First-principles data

| Crystal | Case | Theory | Remark | W 4f7/2 BE (vs. EF, one-point calibration to experiment) [eV] | W 4f7/2 binding energy shift relative to the substrate peak [eV] | Initial-state contribution to the substrate-referenced tungsten 4f7/2 binding-energy shift [eV] | ΔBE_final(W 4f7/2) vs. substrate peak [eV] |
|---|---|---|---|---|---|---|---|
| clean W(110) surface | surface W atom (bonded to 10 W, and to O of the adsorbate; 0.1 Å above the adsorbate-free surface's top heavy atom) beside intact adsorbed AlMe2(OiPr), surface coverage 0.88 nm⁻² | r2SCAN ΔSCF on r2SCAN+rVV10 geometries | its lab check passed, but had no case like this; at best metastable, as a reacted form is lower | 31.50 | 0.11 | 0.24 | -0.13 |